W5Si3 (space group #140), Cl at a vacancy of W near W on Si's site, replacing one 8h Si atom
functional: PBEsol
remark: not checked against measurements
formation energy relative to that of Cl on Si's site, at the 8h Si site: -0.12 eV